{"formula": "sapphire (Al2O3)", "case": "complex formed by Cl replacing O and Ge replacing Al, charge -1, spin 1/2, about C1 symmetry, nucleus: O with 3 Al at 1.78 to 1.88 Å, 2.87 Å from the atom with the most spin", "xc": "r²SCAN on HSE06 geometries", "nuclear quadrupole coupling constant of ¹⁷O [MHz]": 3.50, "Voronoi spin population of the atom [electrons]": 0.029}
{"formula": "monoclinic ZrO2", "sg": "P21/c", "case": "Ca on Zr's site next to Cl on O's site, charge 0, spin 1/2, on the O site with 3 Zr at a mean 2.09 Å, about C1 symmetry, nucleus: O with 3 Zr at 2.06 to 2.18 Å, 2.44 Å from the atom with the most spin", "xc": "PBEsol on HSE06 geometries", "remark": "this charge is never the stable one; the sign means little, as η is near 1", "nuclear quadrupole coupling constant of ¹⁷O [MHz]": -1.77}
{"formula": "baddeleyite-type HfO2", "case": "complex formed by Nb replacing Hf and an interstitial N atom, charge +1, spin 1/2, about C1 symmetry, nucleus: O with 1 N at 1.33 Å, 1 Nb at 2.03 Å and 2 Hf at 2.52 to 2.75 Å, part of the defect, 1.33 Å from the atom with the most spin", "xc": "r²SCAN on HSE06 geometries", "remark": "this charge is never the stable one", "nuclear quadrupole coupling constant of ¹⁷O [MHz]": -8.40, "Voronoi spin population of the atom [electrons]": 0.330}